{"formula": "ordered Hf0.5Ti0.5H", "sg": "Pm", "xc": "GGA-PBEsol", "calculated band gap [eV]": 0.0}
{"formula": "MoCoSi", "sg": "F-43m", "case": "(110) surface, 7.8 Å film", "xc": "GGA-PBE", "surface energy [J/m2]": 1.8}
{"formula": "AgO4I", "sg": "I-42m", "case": "(100)-oriented surface, thickness t = 7.8 Å", "xc": "r²SCAN", "ionization energy [eV]": 6.7}
{"formula": "SnSi5", "sg": "I-4m2", "case": "neutral vacancy on the Sn sublattice, 30 atoms per supercell", "xc": "RPBE", "calculated gap between filled and empty levels [eV]": 0.000}
{"formula": "Cd2ZnS2Se", "sg": "I-4m2", "case": "(100)-oriented surface, thickness t = 6.1 Å", "xc": "GGA-PBEsol", "surface energy [J/m2]": 0.4}
{"formula": "ordered Zr0.5Ti0.5N", "sg": "Pmmn", "xc": "GGA-PBE", "remark": "doubtful: it includes the strain energy of another functional's geometry", "formation energy [eV/atom]": -1.9}
{"formula": "CaCuP", "sg": "P63/mmc", "case": "(11-20) surface, 4.0 Å film", "xc": "r²SCAN", "surface energy [J/m2]": 1.2}
{"formula": "BiInSe3", "sg": "P2_1/m", "xc": "PET-OMat-S+D3(BJ) (machine-learned potential)", "remark": "without LO-TO splitting", "highest zone-center phonon frequency [cm-1]": 191}
{"formula": "Be2Cd2Se3Te", "sg": "Pmm2", "xc": "r2SCAN+D3(BJ)", "volume [Å³/atom]": 24}
{"formula": "ScAl2BiO6", "sg": "R3", "xc": "GGA-PBEsol", "hole mass (harmonic mean over directions) [m_e]": 1.499, "shear modulus (Hill average) [GPa]": 96.23, "Young's modulus (Hill average) [GPa]": 242.5, "elastic constant C11 [GPa]": 349.6, "elastic constant C12 [GPa]": 147.6, "elastic constant C13 [GPa]": 81.15}
{"formula": "BiSbSe2Te", "sg": "R3m", "xc": "r2SCAN+D3(BJ)", "hole mass (harmonic mean over directions) [m_e]": 0.120}
{"formula": "ordered InAs0.8Sb0.2", "sg": "I-4m2", "xc": "GGA-PBEsol", "remark": "without LO-TO splitting", "highest zone-center phonon frequency [cm-1]": 217}
{"formula": "Hf4PdCd", "sg": "C2/m", "case": "(100)-oriented surface, thickness t = 5.9 Å", "xc": "GGA-PBE", "mean distance to the nearest neighbour [Å]": 2.904, "distance between the film's outermost nuclei [Å]": 3.666, "shortest distance between two atoms [Å]": 2.885}
{"formula": "Ti4C3N", "sg": "R-3m", "xc": "GGA-PBEsol", "volume [Å³/atom]": 10}
{"formula": "ordered Bi2S1.5Te1.5", "sg": "C2/m", "case": "two-dimensional (2D) nanosheet, number of layers: 2", "xc": "r2SCAN+D4", "electron affinity [eV]": 4.9}
{"formula": "MnZn", "sg": "Pm-3m", "case": "neutral Zn on the Mn site, 32-site supercell, μ_Zn at the Zn-rich limit", "xc": "MACE-MPA-0 (machine-learned potential)", "formation energy [eV]": 0.0}